First-principles data

Crystal & System & Functional & Remark & Result \\
\hline
a regular As-As bond with added Cl near the interface of Al2O3 on As-terminated In0.5Ga0.5As(001) & 1.2 Å into the In0.5Ga0.5As from interface 1, the upper As-terminated (001) face of In0.5Ga0.5As against Al2O3 & DFT-HSE06 & one site in one model & net spin polarization N↑ − N↓ in charge state +1 0.00 Bohr magnetons; distance from the Cl atom to its nearest bonded neighbor, As, in the +1 charge state 2.252 Å; IAO partial charge on Cl (charge state +1) -0.19 e \\
Si dangling bond (backed by two Si and one O) with added F near the interface of SiO2 on Si0.75Ge0.25(001) strained to Si & depth in Si$_{0.75}$Ge$_{0.25}$ = 0.8 Å, relative to interface 2 & DFT-HSE06 & one site in one model & net spin polarization N↑ − N↓ in charge state 0 0.00 Bohr magnetons; distance from the F atom to its nearest bonded neighbor, Si, in the 0 charge state 1.595 Å; IAO partial charge on F (charge state 0) -0.54 e \\
an O vacancy near the interface of orthorhombic HfO2(100) on amorphous SiO2 & 0.4 Å into the orthorhombic HfO2 from interface 2, at a site bonded to 2 Hf & DFT-HSE06 & one site in one model & net spin polarization N↑ − N↓ in charge state 0 0.00 Bohr magnetons; R$_{min}$(Hf-Hf) across the vacancy (charge 0) 3.14 Å \\
O interstitial at SiO$_2$/4H-SiC interfaces on the two polar faces & 0.7 Å into the amorphous SiO2 from interface 1, the Si face, (0001), of 4H-SiC against SiO2, bonded to 1 C + 1 Si at charge +2, bonded to 1 Si at charge -2 & DFT-HSE06 & one site in one model & net spin polarization N↑ − N↓ in charge state -1 1 Bohr magnetons; distance from the O atom to its nearest bonded neighbor, Si, in the -1 charge state 1.562 Å; IAO partial charge on O (charge state -1) -0.96 e; peak single-atom spin from Hirshfeld population analysis, on C, in the -1 charge state 0.60 Bohr magnetons \\
a Si dangling bond (backed by two Si and one O) with added SH near the interface of La-doped HfO2/SiO2 on Si(001) & 0.4 Å into the Si from interface 4, the lower (001) face of Si against SiO2 & DFT-HSE06 & one site in one model; its depth differs with its charge & net spin polarization N↑ − N↓ in charge state 0 0.00 Bohr magnetons \\
H_i near the Si$_3$N$_4$/Al$_{0.25}$Ga$_{0.75}$N interface, both polar faces of Al$_{0.25}$Ga$_{0.75}$N & inside the a-Si$_3$N$_4$ film, 5.7 Å from its boundary with nitrogen-face Al$_{0.25}$Ga$_{0.75}$N(000-1) (interface no. 2), bonding partners 1 N at net charge +1, 1 Si at net charge -1 & DFT-HSE06 & one site in one model; its rebonding leaves an atom further out short of a bond; the H stays a proton, with its electrons on the stack's own atoms & net spin polarization N↑ − N↓ in charge state 0 1 Bohr magnetons; distance from the H atom to its nearest bonded neighbor, N, in the 0 charge state 1.013 Å; IAO partial charge on H (charge state 0) 0.29 e; peak single-atom spin from Hirshfeld population analysis, on Si, in the 0 charge state 0.47 Bohr magnetons \\
As vacancy in the interfacial region of pseudomorphic Al$_{0.25}$Ga$_{0.75}$As on GaAs(001) & GaAs side of interface 1, depth 0.7 Å, 4 Ga first neighbours & DFT-HSE06 & one site in one model & net spin polarization N↑ − N↓ in charge state +1 0.00 Bohr magnetons; R$_{min}$(Ga-Ga) across the vacancy (charge +1) 2.95 Å \\
In vacancy in the interface region of HfO$_2$ on In-terminated InAs(001) & InAs side of interface 2 between the lower cation-terminated InAs(001) surface and HfO$_2$, depth 0.2 Å, site bonded to 2 As and 3 O & DFT-HSE06 & one site in one model; the defect moves or rebonds away from this site & net spin polarization N↑ − N↓ in charge state -1 0.00 Bohr magnetons; R$_{min}$(As-As) across the vacancy (charge -1) 2.52 Å \\
N on O's site with added H near the interface of amorphous Al2O3 on β-Ga2O3(-201) & 3.3 Å into the β-Ga2O3 from interface 1 & DFT-HSE06 & one site in one model & net spin polarization N↑ − N↓ in charge state 0 0.00 Bohr magnetons \\
an O dangling bond (backed by one Si) with added F near the interface of SiO2 on Si(001) (model 2) & 3.8 Å into the amorphous SiO2 from interface 2 & DFT-HSE06 & one site in one model; the passivant doesn't stay bonded at the defect; the defect moves or rebonds away from this site; its depth differs with its charge & net spin polarization N↑ − N↓ in charge state -1 1 Bohr magnetons; distance from the F atom to its nearest bonded neighbor, Si, in the -1 charge state 1.589 Å; IAO partial charge on F (charge state -1) -0.52 e; peak single-atom spin from Hirshfeld population analysis, on Si, in the -1 charge state 0.31 Bohr magnetons \\
an O vacancy near the interface of amorphous La2O3 on amorphous HfO2 & 2.3 Å into the amorphous La2O3 from interface 1, at a site bonded to 4 La & DFT-HSE06 & one site in one model & net spin polarization N↑ − N↓ in charge state +2 0.00 Bohr magnetons; R$_{min}$(La-La) across the vacancy (charge +2) 3.72 Å \\
V_N near the SiO$_2$/GaN interface on the polar faces of GaN & 3.2 Å deep in GaN from interface 2, the N-polar (000-1) face of GaN in contact with SiO$_2$, 4-fold Ga coordinated & DFT-HSE06 & one site in one model & net spin polarization N↑ − N↓ in charge state +3 0.00 Bohr magnetons; R$_{min}$(Ga-Ga) across the vacancy (charge +3) 3.77 Å \\
SiO$_2$/Si$_{0.5}$Ge$_{0.5}$(001) strained to Si & Si dangling bond (backed by two Si and one Ge, a model of the Pb1 centre) with added H near the interface, depth in Si$_{0.5}$Ge$_{0.5}$ = 1.0 Å, relative to interface 1 & DFT-HSE06 & one site in one model & net spin polarization N↑ − N↓ in charge state 0 0.00 Bohr magnetons \\
Al vacancy in the interfacial region of pseudomorphic Al$_{0.25}$Ga$_{0.75}$N on GaN(0001) & Al$_{0.25}$Ga$_{0.75}$N side, 4.2 Å from interface 1, adjacent GaN (0001) with Ga polarity, 4 N bonded site & DFT-HSE06 & one site in one model & net spin polarization N↑ − N↓ in charge state -3 0.00 Bohr magnetons; R$_{min}$(N-N) across the vacancy (charge -3) 3.51 Å \\
nitrogen on the oxygen site near the interface of a-HfO$_2$ on a-In$_3$GaZn$_2$O$_8$ & 0.5 Å deep in the a-In$_3$GaZn$_2$O$_8$ layer measured from interface 1, bonded to 1 Ga, 1 Hf and 1 Zn & DFT-HSE06 & one site in one model; its depth differs with its charge & net spin polarization N↑ − N↓ in charge state +4 1 Bohr magnetons; distance from the N atom to its nearest bonded neighbor, O, in the +4 charge state 1.308 Å; IAO partial charge on N (charge state +4) 0.05 e; peak single-atom spin from Hirshfeld population analysis, on N, in the +4 charge state 0.60 Bohr magnetons \\
an N dangling bond (backed by three Ga) with added F near the interface of SiO2 on the polar faces of Al0.25Ga0.75N & 1.1 Å into the Al0.25Ga0.75N from interface 2, the N face, (000-1), of Al0.25Ga0.75N against SiO2 & DFT-HSE06 & one site in one model & net spin polarization N↑ − N↓ in charge state 0 0.00 Bohr magnetons; distance from the F atom to its nearest bonded neighbor, N, in the 0 charge state 1.422 Å; IAO partial charge on F (charge state 0) -0.17 e \\
nitrogen on the oxygen site near the interface of a-HfO$_2$ on a-InGaZn$_4$O$_7$ & 6.5 Å deep in the a-InGaZn$_4$O$_7$ layer measured from interface 2, bonded to 1 Ga, 1 In and 2 Zn & DFT-HSE06 & one site in one model & net spin polarization N↑ − N↓ in charge state -1 0.00 Bohr magnetons; distance from the N atom to its nearest bonded neighbor, Ga, in the -1 charge state 1.845 Å; IAO partial charge on N (charge state -1) -1.28 e \\